With r2SCAN, we obtain for a BiSi2NbO8(1 0 0) slab (#119) (3.4-Å-thick slab) an average nearest-neighbor distance ⟨d_NN⟩ of 1.706 angstrom, a distance between the top and bottom atomic planes of the slab of 2.562 angstrom and a shortest nearest-neighbor distance of 1.607 angstrom.
Calculations on an ordered LiTa0.5Nb0.5O3(11-20) slab (#148) (10.4-Å-thick slab) with PBE (remark: doubtful: the cells may differ in a second way, such as a distortion that only some of them made, so their differences needn't come from the stated change) yield an average nearest-neighbor distance ⟨d_NN⟩ of 1.904 angstrom, a distance between the top and bottom atomic planes of the slab of 10.16 angstrom and a shortest nearest-neighbor distance of 1.775 angstrom.
With PBEsol, we obtain for a CuCoSi2(0 1 0) slab (#31) (5.2-Å-thick slab) an average nearest-neighbor distance ⟨d_NN⟩ of 2.293 angstrom, a distance between the top and bottom atomic planes of the slab of 3.959 angstrom and a shortest nearest-neighbor distance of 2.232 angstrom.
With PBEsol, we obtain for a quartz-type GeO2(0001) slab (7.6-Å-thick slab) an average nearest-neighbor distance ⟨d_NN⟩ of 1.756 angstrom, a distance between the top and bottom atomic planes of the slab of 5.540 angstrom and a shortest nearest-neighbor distance of 1.727 angstrom.
Calculations on a CsCl-type CsI(1 1 0) slab (#221) (13.2-Å-thick slab) with PBE yield an average nearest-neighbor distance ⟨d_NN⟩ of 3.985 angstrom, a distance between the top and bottom atomic planes of the slab of 9.877 angstrom and a shortest nearest-neighbor distance of 3.963 angstrom.
Calculations on a scheelite-type VYO4(0 0 1) slab (#88) (5.6-Å-thick slab) with r2SCAN yield an average nearest-neighbor distance ⟨d_NN⟩ of 1.805 angstrom, a distance between the top and bottom atomic planes of the slab of 4.576 angstrom and a shortest nearest-neighbor distance of 1.693 angstrom.
With PBEsol, we obtain for a Hf2Y2O7(0 1 0) slab (#12) (4.7-Å-thick slab) an average nearest-neighbor distance ⟨d_NN⟩ of 1.995 angstrom, a distance between the top and bottom atomic planes of the slab of 3.289 angstrom and a shortest nearest-neighbor distance of 1.928 angstrom.
Calculations on an In3Ni2(10-10) slab (#164) (3.8-Å-thick slab) with PBE yield an average nearest-neighbor distance ⟨d_NN⟩ of 2.508 angstrom, a distance between the top and bottom atomic planes of the slab of 2.897 angstrom and a shortest nearest-neighbor distance of 2.405 angstrom.
With PBE, we obtain for a WTaO4(0 1 0) slab (#65) (3.6-Å-thick slab) an average nearest-neighbor distance ⟨d_NN⟩ of 1.979 angstrom, a distance between the top and bottom atomic planes of the slab of 2.645 angstrom and a shortest nearest-neighbor distance of 1.922 angstrom.
Calculations on the (010) surface of SrZrGaSb (Amm2) (8.4 Å film) with PBE yield an average nearest-neighbor distance ⟨d_NN⟩ of 2.883 angstrom, a distance between the top and bottom atomic planes of the slab of 7.475 angstrom and a shortest nearest-neighbor distance of 2.651 angstrom.
Calculations on the (100) surface of WMoSi4 (C2/m) (8.1 Å film) with PBE yield an average nearest-neighbor distance ⟨d_NN⟩ of 2.562 angstrom, a distance between the top and bottom atomic planes of the slab of 6.235 angstrom and a shortest nearest-neighbor distance of 2.529 angstrom.
Calculations on a NaCl-type NaI(1 1 0) slab (6.8-Å-thick slab) with PBEsol yield an average nearest-neighbor distance ⟨d_NN⟩ of 3.145 angstrom, a distance between the top and bottom atomic planes of the slab of 4.556 angstrom and a shortest nearest-neighbor distance of 3.084 angstrom.
With PBEsol, we obtain for a RhTi(11-20) slab (#187) (5.7-Å-thick slab) an average nearest-neighbor distance ⟨d_NN⟩ of 2.580 angstrom, a distance between the top and bottom atomic planes of the slab of 4.339 angstrom and a shortest nearest-neighbor distance of 2.561 angstrom.
With PBE, we obtain for a C2Si(11-20) slab (#156) (8.8-Å-thick slab) an average nearest-neighbor distance ⟨d_NN⟩ of 1.674 angstrom, a distance between the top and bottom atomic planes of the slab of 7.754 angstrom and a shortest nearest-neighbor distance of 1.427 angstrom.
Calculations on a MoNb(0 1 0) slab (#65) (11.5-Å-thick slab) with PBE yield an average nearest-neighbor distance ⟨d_NN⟩ of 2.741 angstrom, a distance between the top and bottom atomic planes of the slab of 9.214 angstrom and a shortest nearest-neighbor distance of 2.687 angstrom.
With PBE, we obtain for an Al2InP3(11-20) slab (#156) (6.0-Å-thick slab) an average nearest-neighbor distance ⟨d_NN⟩ of 2.387 angstrom, a distance between the top and bottom atomic planes of the slab of 4.701 angstrom and a shortest nearest-neighbor distance of 2.332 angstrom.
Calculations on a FeB-type PtY(1 0 0) slab (10.4-Å-thick slab) with PBEsol yield an average nearest-neighbor distance ⟨d_NN⟩ of 2.830 angstrom, a distance between the top and bottom atomic planes of the slab of 9.077 angstrom and a shortest nearest-neighbor distance of 2.809 angstrom.
With PBEsol, we obtain for the (10-10) surface of wurtzite MgO (P63mc) (14.3 Å film) an average nearest-neighbor distance ⟨d_NN⟩ of 1.943 angstrom, a distance between the top and bottom atomic planes of the slab of 12.25 angstrom and a shortest nearest-neighbor distance of 1.886 angstrom.
Calculations on a sheet of BiSbI6 (R3) (1 layer) with PBE+D3(BJ) yield an average nearest-neighbor distance ⟨d_NN⟩ of 3.046 angstrom, a thickness between the outermost atoms of 3.612 angstrom and a lattice constant a of 7.476 angstrom.
With PBEsol, we obtain for the (0001) surface of dhcp Co (P63/mmc) (4.0 Å film) an average nearest-neighbor distance ⟨d_NN⟩ of 2.362 angstrom, a distance between the top and bottom atomic planes of the slab of 1.889 angstrom and a shortest nearest-neighbor distance of 2.362 angstrom.
Calculations on a PbCoNb(1 1 0) slab (#216) (8.5-Å-thick slab) with PBEsol yield an average nearest-neighbor distance ⟨d_NN⟩ of 2.447 angstrom, a distance between the top and bottom atomic planes of the slab of 7.036 angstrom and a shortest nearest-neighbor distance of 2.326 angstrom.
With PBEsol, we obtain for the (11-20) surface of NiCu (P-6m2) (7.4 Å film) an average nearest-neighbor distance ⟨d_NN⟩ of 2.384 angstrom, a distance between the top and bottom atomic planes of the slab of 6.121 angstrom and a shortest nearest-neighbor distance of 2.330 angstrom.
Calculations on the (010) surface of InAl3N4 (Cm) (6.4 Å film) with PBEsol yield an average nearest-neighbor distance ⟨d_NN⟩ of 1.863 angstrom, a distance between the top and bottom atomic planes of the slab of 5.120 angstrom and a shortest nearest-neighbor distance of 1.798 angstrom.
Calculations on an Al(10-11) slab (#166) (17.5-Å-thick slab) with r2SCAN yield an average nearest-neighbor distance ⟨d_NN⟩ of 2.597 angstrom, a distance between the top and bottom atomic planes of the slab of 16.14 angstrom and a shortest nearest-neighbor distance of 2.538 angstrom.